| compound | symmetry | case | method | remark | result |
|---|---|---|---|---|---|
| Zr2PbC MAX phase | - | (10-11) surface plane, top layer Pb, then Zr and C | r2SCAN | - | vacuum work function 3.73 eV |
| molybdic oxide-II | P2_1/m | holmium atom occupying a molybdenum lattice site | r2SCAN+rVV10 with HSE06 band edges | - | unpaired electron count excluding 4f shells at charge +3 2; unpaired electron count excluding 4f shells at charge +2 1; unpaired electron count excluding 4f shells at charge +1 0.00; unpaired electron count excluding 4f shells at charge 0 1; unpaired electron count excluding 4f shells at charge -1 0.00; unpaired electron count excluding 4f shells at charge -3 0.00 |
| Cu2MgSiSe3S | Cm | selenium monovacancy, Wyckoff position 2a (0.64, 0, 0.23) | r2SCAN with HSE06 band edges | - | number of unpaired spins in charge state +2 0.00; number of unpaired spins in charge state 0 0.00; number of unpaired spins in charge state -1 1; number of unpaired spins in charge state -2 0.00 |
| ordered Mg0.8Cd0.2S | I-4m2 | (1110) surface plane, top layer Mg4CdS5, then Mg4CdS5 | r2SCAN | - | γ_surf 0.63 J m-2 |
| Sr2PtZn | R3m | - | r2SCAN+rVV10 | - | formation energy -0.61 eV/atom |
| MgCo2Mn4O12 | C2 | - | HSE06 | - | theoretical monolayer bandgap E_g 3.57 eV |
| ZnVO3 | Cmcm | (101) surface, ending in ZnVO3 over ZnVO3 | r2SCAN+U | - | E − E_VBM of occupied surface states 0.12 eV; surface LUMO depth below the bulk conduction band minimum 0.39 eV; half the trace of the surface stress tensor (tensile positive) 1.7 N/m |
| Sn(PF6)F | P1 | fluorine monovacancy, Wyckoff position 1a (0.54, 0.92, 0.87) | DD-RSH-CAM | further charges may be stable | trap level E_t − E_v (+1/-1) 5.33 eV; trap depth E_c − E_t (+1/-1) 3.07 eV |